Q: What does r²SCAN give for NaPaP2 (R-3m)?
A: The Pa–P nearest-neighbor distance is 2.76 Å and the Na–P nearest-neighbor distance is 3.06 Å.